o-hafnium oxide [Pca21], C dopant on an O site (CO), on the 4a site with 4 Hf + 3 O neighbours at a mean 2.33 Å by HSE06 hybrid DFT (remark: this charge state isn't settled) -> nearest-neighbour distance d_NN of C (neighbour: O), charge +1 1.44 Å, off-center distance of the C dopant, charge state +1 0.45 Å, nearest-neighbour distance d_NN of C (neighbour: Hf), charge -1 2.13 Å, off-center distance of the C dopant, charge state -1 0.10 Å, nearest-neighbour distance d_NN of C (neighbour: Hf), charge -2 2.07 Å, off-center distance of the C dopant, charge state -2 0.05 Å